Computed values

compound; case; method; remark; result
a-InGaO (In:Ga = 2:1); "O atom (neighbours In at 2.12 Å (which has 5 O), In at 2.13 Å (5 O), Ga at 2.20 Å (5 O), In at 2.38 Å (6 O); 2.22 Å from the defect) at an O vacancy (charge +2; the missing O was bonded to 4 In; nearest metals In at 2.2 Å, In at 2.3 Å, In at 2.3 Å, In at 2.5 Å and In at 3.6 Å), 1 eV line broadening, absolute energy scale set by the measured peak of ZnO"; r2SCAN with half a core hole; "such values missed their lab check; a learned potential made the glass"; "O K-edge absorption onset at a cross section of 0.25 Mb 531.16 eV; O K-edge XAS centroid (528–548 eV) 538.17 eV; energy position of peak 1 of 3 in the O K-edge X-ray absorption near-edge structure 534.5 eV; energy position of oxygen K-edge XANES peak 2 of 3 538.1 eV; position of the 3rd of 3 oxygen K-edge X-ray absorption peaks 543.8 eV"
a-InGaZnO4 obtained at a quenching rate of 3 K ps⁻¹; O atom (neighbours Ga at 1.90 Å (which has 4 O), Ga at 1.92 Å (4 O), Zn at 1.98 Å (4 O), In at 2.39 Å (6 O)), pristine, quenched model 8, 1 eV broadening, energies calibrated against the measured ZnO peak; r2SCAN with half a core hole; "such values missed their lab check; a learned potential made the glass"; "O K-edge absorption onset at a cross section of 0.25 Mb 533.17 eV; O K-edge XAS centroid (528–548 eV) 538.95 eV; energy position of peak 1 of 3 in the O K-edge X-ray absorption near-edge structure 535.0 eV; energy position of oxygen K-edge XANES peak 2 of 3 536.6 eV; position of the 3rd of 3 oxygen K-edge X-ray absorption peaks 538.6 eV"
a-InGaO (In:Ga = 1:5); mean spectrum of 8 random O atoms, pristine, quenched model 6, 1 eV broadening, energies calibrated against the measured ZnO peak; LAK with a full core hole on r2SCAN geometries; "such values missed their lab check; a learned potential made the glass"; "O K-edge absorption onset at a cross section of 0.25 Mb 532.67 eV; O K-edge XAS centroid (528–548 eV) 538.67 eV; oxygen K-shell absorption peak energy Ep (only peak) 534.6 eV"
a-GaZnO (Ga:Zn = 1:5); O atom (neighbours Ga at 1.90 Å (which has 4 O), Zn at 2.00 Å (4 O), Zn at 2.03 Å (4 O), Zn at 2.12 Å (4 O)), pristine, quenched model 5, 1 eV broadening, energies calibrated against the measured ZnO peak; r2SCAN with half a core hole; "such values missed their lab check; a learned potential made the glass"; "O K-edge absorption onset at a cross section of 0.25 Mb 532.50 eV; O K-edge XAS centroid (528–548 eV) 538.88 eV; energy position of peak 1 of 2 in the O K-edge X-ray absorption near-edge structure 535.0 eV; energy position of oxygen K-edge XANES peak 2 of 2 544.3 eV"
a-InZnO (In:Zn = 2:1); O atom (neighbours In at 2.12 Å (which has 5 O), In at 2.15 Å (6 O), In at 2.39 Å (6 O), In at 2.40 Å (6 O)), pristine, quenched model 2, 1 eV broadening, energies calibrated against the measured ZnO peak; LAK with a full core hole on r2SCAN geometries; "such values missed their lab check; a learned potential made the glass"; "O K-edge absorption onset at a cross section of 0.25 Mb 531.32 eV; O K-edge XAS centroid (528–548 eV) 537.71 eV; energy position of peak 1 of 3 in the O K-edge X-ray absorption near-edge structure 533.1 eV; energy position of oxygen K-edge XANES peak 2 of 3 537.2 eV; position of the 3rd of 3 oxygen K-edge X-ray absorption peaks 539.5 eV"
a-GaZnO (Ga:Zn = 5:1); O atom (neighbours Ga at 1.79 Å (which has 4 O), Ga at 1.81 Å (4 O)), pristine, quenched model 3, 1 eV broadening, energies calibrated against the measured ZnO peak; r2SCAN with a full core hole; "such values missed their lab check; a learned potential made the glass"; "O K-edge absorption onset at a cross section of 0.25 Mb 531.58 eV; O K-edge XAS centroid (528–548 eV) 538.30 eV; energy position of peak 1 of 3 in the O K-edge X-ray absorption near-edge structure 533.5 eV; energy position of oxygen K-edge XANES peak 2 of 3 537.6 eV; position of the 3rd of 3 oxygen K-edge X-ray absorption peaks 543.8 eV"
a-InGaO (In:Ga = 1:2); O atom (neighbours Ga at 1.82 Å (which has 5 O), Ga at 1.89 Å (5 O), Ga at 2.04 Å (5 O)), pristine, quenched model 3, 1 eV broadening, energies calibrated against the measured ZnO peak; LAK with a full core hole on r2SCAN geometries; "such values missed their lab check; a learned potential made the glass"; "O K-edge absorption onset at a cross section of 0.25 Mb 532.74 eV; O K-edge XAS centroid (528–548 eV) 538.95 eV; oxygen K-shell absorption peak energy Ep (only peak) 534.8 eV"
amorphous In-Zn oxide (In:Zn = 1:5); O atom (neighbours Zn at 1.92 Å (which has 4 O), Zn at 1.98 Å (4 O), In at 2.18 Å (6 O), In at 2.20 Å (6 O)), defect-free, quenched sample 1, 1 eV broadening, energy scale calibrated to ZnO's measured peak; r2SCAN with a full core hole; "such values missed their lab check; a learned potential made the glass"; "O K-edge absorption onset at a cross section of 0.25 Mb 531.82 eV; O K-edge XAS centroid (528–548 eV) 538.51 eV; energy position of peak 1 of 3 in the O K-edge X-ray absorption near-edge structure 533.2 eV; energy position of oxygen K-edge XANES peak 2 of 3 534.5 eV; position of the 3rd of 3 oxygen K-edge X-ray absorption peaks 538.1 eV"
a-InZnO (In:Zn = 5:1); O atom (neighbours In at 2.04 Å (which has 5 O), In at 2.07 Å (6 O), In at 2.11 Å (5 O)), defect-free, quenched sample 5, rearranged to a lower-energy structure, broadened by 1 eV, energy axis aligned to the experimental ZnO peak; LAK with a full core hole on r2SCAN geometries; "such values missed their lab check; a learned potential made the glass"; "O K-edge absorption onset at a cross section of 0.25 Mb 531.01 eV; O K-edge XAS centroid (528–548 eV) 538.50 eV; energy position of peak 1 of 4 in the O K-edge X-ray absorption near-edge structure 533.9 eV; energy position of oxygen K-edge XANES peak 2 of 4 537.3 eV; position of the 3rd of 4 oxygen K-edge X-ray absorption peaks 540.0 eV; location of the 4th of 4 maxima in the O K-edge absorption cross-section 542.3 eV"
amorphous multicomponent oxide with In, Ga and Zn cations in a mole ratio of 5:1:6; O atom (neighbours Zn at 2.03 Å (which has 5 O), In at 2.15 Å (5 O), In at 2.16 Å (6 O), In at 2.21 Å (5 O)), pristine, quenched model 5, 1 eV broadening, energies calibrated against the measured ZnO peak; r2SCAN with a full core hole; "such values missed their lab check; a learned potential made the glass"; "O K-edge absorption onset at a cross section of 0.25 Mb 531.35 eV; O K-edge XAS centroid (528–548 eV) 538.40 eV; energy position of peak 1 of 4 in the O K-edge X-ray absorption near-edge structure 533.3 eV; energy position of oxygen K-edge XANES peak 2 of 4 537.3 eV; position of the 3rd of 4 oxygen K-edge X-ray absorption peaks 539.9 eV; location of the 4th of 4 maxima in the O K-edge absorption cross-section 544.5 eV"
a-GaZnO (Ga:Zn = 1:1); "O atom (of a hydroxyl; neighbours Ga at 1.88 Å (which has 5 O), Zn at 2.12 Å (4 O); H at 0.970 Å; 0.97 Å from the defect) at interstitial H (charge +1; as a hydroxyl; nearest metals Ga at 2.4 Å, Zn at 2.7 Å, Ga at 2.8 Å, Zn at 2.8 Å and Ga at 3.4 Å), 1 eV line broadening, absolute energy scale set by the measured peak of ZnO"; r2SCAN with a full core hole; "such values missed their lab check; a learned potential made the glass"; "O K-edge absorption onset at a cross section of 0.25 Mb 533.84 eV; O K-edge XAS centroid (528–548 eV) 539.20 eV; energy position of peak 1 of 2 in the O K-edge X-ray absorption near-edge structure 536.3 eV; energy position of oxygen K-edge XANES peak 2 of 2 540.4 eV"
amorphous In2O3; O atom (neighbours In at 2.10 Å (which has 5 O), In at 2.16 Å (6 O), In at 2.19 Å (6 O)), defect-free, quenched sample 2, rearranged to a lower form, 1 eV broadening, energy scale calibrated to ZnO's measured peak; LAK with a full core hole on r2SCAN geometries; "such values missed their lab check; a learned potential made the glass"; "O K-edge absorption onset at a cross section of 0.25 Mb 530.79 eV; O K-edge XAS centroid (528–548 eV) 538.09 eV; energy position of peak 1 of 2 in the O K-edge X-ray absorption near-edge structure 533.3 eV; energy position of oxygen K-edge XANES peak 2 of 2 536.7 eV"
amorphous multicomponent oxide with In, Ga and Zn cations in a mole ratio of 1:2:1; "O atom (neighbours Ga at 1.85 Å (which has 4 O), Zn at 1.92 Å (4 O), In at 2.06 Å (4 O); 3.03 Å from the defect) at an O vacancy (charge 0; the missing O was bonded to 1 In, 1 Ga and 1 Zn; nearest metals Ga at 1.7 Å, Zn at 1.7 Å, In at 2.9 Å, Ga at 3.1 Å and Ga at 3.2 Å), 1 eV line broadening, absolute energy scale set by the measured peak of ZnO"; r2SCAN with a full core hole; "such values missed their lab check; a learned potential made the glass; includes a lasting rearrangement of the glass"; "O K-edge absorption onset at a cross section of 0.25 Mb 531.74 eV; O K-edge XAS centroid (528–548 eV) 538.50 eV; energy position of peak 1 of 4 in the O K-edge X-ray absorption near-edge structure 534.7 eV; energy position of oxygen K-edge XANES peak 2 of 4 537.0 eV; position of the 3rd of 4 oxygen K-edge X-ray absorption peaks 539.2 eV; location of the 4th of 4 maxima in the O K-edge absorption cross-section 545.0 eV"
amorphous multicomponent oxide with In, Ga and Zn cations in a mole ratio of 4:1:1; O atom (neighbours In at 2.00 Å (which has 5 O), In at 2.12 Å (5 O), In at 2.15 Å (6 O)), pristine, quenched model 6, 1 eV broadening, energies calibrated against the measured ZnO peak; r2SCAN with a full core hole; "such values missed their lab check; a learned potential made the glass"; "O K-edge absorption onset at a cross section of 0.25 Mb 530.92 eV; O K-edge XAS centroid (528–548 eV) 538.53 eV; energy position of peak 1 of 4 in the O K-edge X-ray absorption near-edge structure 532.7 eV; energy position of oxygen K-edge XANES peak 2 of 4 535.7 eV; position of the 3rd of 4 oxygen K-edge X-ray absorption peaks 538.3 eV; location of the 4th of 4 maxima in the O K-edge absorption cross-section 545.7 eV"
amorphous multicomponent oxide with In, Ga and Zn cations in a mole ratio of 1:4:1; O atom (neighbours Ga at 1.86 Å (which has 4 O), Ga at 1.88 Å (4 O), Ga at 1.89 Å (5 O)), pristine, quenched model 4, 1 eV broadening, energies calibrated against the measured ZnO peak; r2SCAN with half a core hole; "such values missed their lab check; a learned potential made the glass"; "O K-edge absorption onset at a cross section of 0.25 Mb 533.05 eV; O K-edge XAS centroid (528–548 eV) 539.30 eV; oxygen K-shell absorption peak energy Ep (only peak) 538.5 eV"
amorphous multicomponent oxide with In, Ga and Zn cations in a mole ratio of 1:1:2; O atom (neighbours Ga at 1.88 Å (which has 4 O), Zn at 2.06 Å (4 O), In at 2.15 Å (6 O), In at 2.44 Å (6 O)), pristine, quenched model 5, 1 eV broadening, energies calibrated against the measured ZnO peak; r2SCAN with half a core hole; "such values missed their lab check; a learned potential made the glass"; "O K-edge absorption onset at a cross section of 0.25 Mb 532.11 eV; O K-edge XAS centroid (528–548 eV) 538.46 eV; energy position of peak 1 of 3 in the O K-edge X-ray absorption near-edge structure 534.3 eV; energy position of oxygen K-edge XANES peak 2 of 3 537.8 eV; position of the 3rd of 3 oxygen K-edge X-ray absorption peaks 543.1 eV"